Calculated properties

[r²SCAN+U] Ni2Mn3F10 (space group C2/m, No. 12): largest atomic magnetic moment = 4.26 μ_B, Js = 0.69 T, E(lowest non-FM order) − E(FM) = -22 meV per magnetic atom
[r²SCAN+rVV10] CsLu5Se8 (space group Immm): volume per atom = 28.3 Å³/atom
[r²SCAN+U] Sr4V3TcO12 (space group Im-3m, No. 229): E_f = -2.84 eV/atom
[r²SCAN+U] Fe3O5 (space group Cmcm, No. 63): calculated density = 4.54 g/cm^3, DOS at EF = 0.073 per eV per atom
[r²SCAN] KCrCl3 (space group Pnma, No. 62): net magnetization = 0.80 μB/atom
[r²SCAN+rVV10] YXeBr3 (space group I4132, No. 214): net magnetization = 0.00 μB/atom
[GGA-PBE] YGe2 (space group P6/mmm, No. 191): calculated density = 5.90 g/cm^3, atomisation energy per atom = 4.39 eV/atom, DOS at EF = 0.48 per eV per atom
[r²SCAN+rVV10] Al3V(OH)12 (space group P1, No. 1): E_f = -1.83 eV/atom
[r²SCAN+U] lithium iron dioxide (space group Pna21, No. 33): volume per atom = 11.0 Å³/atom
[r²SCAN] SrFeSi (space group P4/nmm): E_f = -0.26 eV/atom
[r²SCAN] patronite VS4 (space group C2/c): E_f = -0.66 eV/atom
[r²SCAN+rVV10] Hf3O2Se2S2 (space group P-3m1, No. 164): net magnetization = 0.00 μB/atom
[r²SCAN] KTcCuH9 (space group Amm2), neutral H vacancy: E_vac (most electronegative element) = 0.81 eV, change in total cell magnetization due to one vacancy = 1 μ_B
[HSE] LiAgBa2O4 (space group P4/mmm, No. 123): computed minimum vertical gap between the valence and conduction bands = 2.16 eV
[GGA-PBE] Ac2O2(CN2) (space group Cmce, No. 64): calculated density = 7.54 g/cm^3, atomisation energy per atom = 6.63 eV/atom
[r²SCAN] Li3Be2Al2F13 (space group P312, No. 149): calculated density = 2.54 g/cm^3, formation energy ΔEcp relative to the most competing phases = 68 meV/atom, atomisation energy per atom = 5.04 eV/atom
[r²SCAN] HgCdP4N8 (space group C2, No. 5): shear modulus = 74 GPa, Young's modulus E = 193 GPa
[r²SCAN] BaSrMn4P4 (space group P4/mmm, No. 123): net magnetization = 0.00 μB/atom
[r²SCAN] ZrTe (space group P63/mmc): shear modulus = 53 GPa, Young's modulus E = 135 GPa
[GGA-PBE] Co7Ni (space group P-6m2, No. 187): E_f = -0.01 eV/atom
[r²SCAN] Li3NiGa2 (space group P-3m1, No. 164): E_f = -0.33 eV/atom
[r²SCAN] Cs2HgF4 (space group I4/mmm, No. 139): E_f = -2.41 eV/atom
[HSEsol] thallium calcium bromide (space group Pnma, No. 62): volume per atom = 32.6 Å³/atom
[a learned potential, which relaxed it where DFT didn't] Rb2Gd4Te3S4 (space group Immm, No. 71): volume from machine-learning force field relaxation without DFT refinement = 31.80 Å³/atom, MLIP formation energy of the MLIP-relaxed structure = -1.932 eV/atom, energy above hull (E_hull) from relaxation with only a machine learning interatomic potential = 47 meV/atom